Calculated properties

PBE gives a neutral vacant Si site in beta-molybdenum disilicide (Si-rich environment, 27 atoms per supercell) an energy of formation of 1.64 eV. vdW-DF-cx predicts that a neutral Sb-on-S antisite in paraelectric antimony sulfoiodide (space group Pnma, #62) (24-site supercell, all Δμ = 0 relative to the elemental phases) (remark: doubtful: it includes the strain energy of another functional's geometry) has an energy of formation of 1.69 eV. PET-MAD-S 1.6 (machine-learned potential) predicts that a neutral Se vacancy (3-fold site) in a sheet of Sb2Se2Te (under +1.5% of biaxial strain in its plane, 35-atom cell, from the pure elements) has an energy of formation of 1.22 eV. PBEsol gives a neutral Zr vacancy in Ba2ZrTiO6 (space group Fm-3m) (40-atom cell, from the pure elements) an energy of formation of 15.49 eV. r²SCAN gives a neutral vacant B site (site 1 of 6) in B$_{3}$N$_{2}$P (space group Cm, #8) (36-site supercell, all Δμ = 0 relative to the elemental phases) (remark: doubtful: it includes the strain energy of another functional's geometry) an energy of formation of -0.33 eV. PET-OMat-S (machine-learned potential) predicts that a neutral vacant Zr site in HfZrCN (space group P3m1, #156) (36-site supercell, all Δμ = 0 relative to the elemental phases) has an energy of formation of 6.13 eV. PBE predicts that a neutral vacant Rb site in RbAlSiO$_{4}$ (space group P6$_{3}$, #173) (42-site supercell, all Δμ = 0 relative to the elemental phases) has an energy of formation of 4.59 eV. PBE predicts that a neutral O vacancy (next to 2 Ti) in BaTiO3 (space group Pm) (30-atom cell, from the pure elements) (remark: doubtful: it includes the strain energy of another functional's geometry) has an energy of formation of 5.40 eV. PET-OMat-S (machine-learned potential) predicts that a neutral vacant Sn site in ordered Sn$_{0.2}$Si$_{0.8}$C (space group R3m, #160) (40-site supercell, all Δμ = 0 relative to the elemental phases) has an energy of formation of 3.82 eV. LDA predicts that a neutral vacant Sc site in diaspore-type ScHO$_{2}$ (32-site supercell, all Δμ = 0 relative to the elemental phases) (remark: doubtful: it includes the strain energy of another functional's geometry) has an energy of formation of 14.50 eV. revPBE predicts that a neutral Ti-on-Mn antisite defect in MnNiTi₂O₆ (space group R3) (40-atom simulation cell, with respect to the elemental phases) (remark: doubtful: it includes the strain energy of another functional's geometry) has an energy of formation of -2.47 eV. PBE gives a neutral vacant Se site (next to 2 Mo and 1 Ta) in a sheet of TaMoSe$_{4}$ (36-site supercell, all Δμ = 0 relative to the elemental phases) an energy of formation of 2.49 eV. r²SCAN gives a neutral vacant O site (next to 1 Sb and 2 Zn) in schafarzikite-type zinc antimonite (28-site supercell, all Δμ = 0 relative to the elemental phases) an energy of formation of 4.09 eV. PBE predicts that a neutral P-on-Al antisite (4-fold site) in Al2NP (space group R3m) (28-atom cell, from the pure elements) (remark: doubtful: it includes the strain energy of another functional's geometry) has an energy of formation of 1.90 eV. PBEsol predicts that neutral O at an interstitial site in GeSi$_{4}$C (space group P3m1, #156) (24-site supercell, all Δμ = 0 relative to the elemental phases) has an energy of formation of -3.01 eV. PBE predicts that a neutral O vacancy (site 2 of 2) in SrMn2O4 (space group C2/c) (28-atom cell, from the pure elements) has an energy of formation of 3.67 eV. SevenNet-l3i5 (machine-learned potential) gives a neutral Sn interstitial in AgGaSn2O6 (space group R3) (40-atom cell, from the pure elements) an energy of formation of 3.61 eV. r²SCAN gives a neutral vacant Ge site (site 1 of 2) in ordered Si$_{0.5}$Ge$_{2.5}$N$_{4}$ (space group I-4, #82) (28-site supercell, all Δμ = 0 relative to the elemental phases) (remark: doubtful: it includes the strain energy of another functional's geometry) an energy of formation of 7.96 eV. PBEsol gives a neutral vacant Al site (site 2 of 3) in ordered Ga$_{0.5}$Al$_{1.5}$O$_{3}$ (space group R3, #146) (40-site supercell, all Δμ = 0 relative to the elemental phases) an energy of formation of 12.30 eV. PET-OMat-S (machine-learned potential) predicts that a neutral Ag-on-Cs antisite (3-fold site) in Cs$_{5}$AgSe$_{3}$ (space group P31m, #157) (27-site supercell, all Δμ = 0 relative to the elemental phases) has an energy of formation of 1.72 eV. LDA gives a neutral vacant P site in ordered Ga$_{0.5}$Al$_{0.5}$P$_{0.25}$Sb$_{0.75}$ (space group R3m, #160) (32-site supercell, all Δμ = 0 relative to the elemental phases) (remark: doubtful: it includes the strain energy of another functional's geometry) an energy of formation of 2.59 eV. PBE predicts that a neutral C-on-P antisite in Nb$_{3}$CP$_{2}$ (space group R32, #155) (24-site supercell, all Δμ = 0 relative to the elemental phases) (remark: doubtful: it includes the strain energy of another functional's geometry) has an energy of formation of 1.47 eV. LDA predicts that a neutral native N interstitial in epsilon-dititanium nitride (Ti-rich environment, 24 atoms per supercell) (remark: doubtful: it includes the strain energy of another functional's geometry) has an energy of formation of 2.63 eV. SevenNet-l3i5 (machine-learned potential) gives a neutral Ta vacancy in Ta2O2F3 (space group C2/c) (28-atom cell, from the pure elements) an energy of formation of -0.05 eV. PBEsol gives a neutral vacant Ti site (site 2 of 2) in ordered Zr$_{0.5}$Ti$_{0.5}$N (space group Cmmm, #65) (32-site supercell, all Δμ = 0 relative to the elemental phases) (remark: doubtful) an energy of formation of 3.61 eV. r²SCAN+D3(BJ) gives a neutral vacant S site (site 3 of 3) in ordered TiS$_{1.5}$Se$_{0.5}$ (space group P3m1, #156) (24-site supercell, all Δμ = 0 relative to the elemental phases) an energy of formation of 3.19 eV. PET-OMat-S (machine-learned potential) predicts that a neutral Ga-on-P antisite (site 1 of 2) in Ga$_{6}$P$_{2}$AsSb$_{3}$ (space group P3m1, #156) (36-site supercell, all Δμ = 0 relative to the elemental phases) has an energy of formation of 1.65 eV. PBEsol predicts that a neutral single vacancy (site 2 of 2) in dhcp aluminum (48-site supercell, all Δμ = 0 relative to the elemental phases) (remark: doubtful) has an energy of formation of 0.68 eV. PBEsol gives a neutral vacant Zn site in C15 HfZn$_{2}$ (Zn-rich environment, 24 atoms per supercell) (remark: doubtful: it includes the strain energy of another functional's geometry) an energy of formation of 2.45 eV. PBE gives a neutral vacant Ru site (next to 8 Al, 1 Pt and 5 Ru) in Ru$_{2}$Pt$_{2}$NiAl$_{5}$ (space group P4mm, #99) (40-site supercell, all Δμ = 0 relative to the elemental phases) an energy of formation of 1.50 eV. PBEsol gives a neutral O-site vacancy (6-fold site) in Sr₂HfRuO₆ (space group I4/m) (30-atom simulation cell, with respect to the elemental phases) (remark: doubtful) an energy of formation of 5.01 eV. PET-OMat-S (machine-learned potential) predicts that a neutral vacant Si site in B20 rhodium silicide (space group P2$_{1}$3, #198) (Si-rich environment, 32 atoms per supercell) has an energy of formation of 1.28 eV.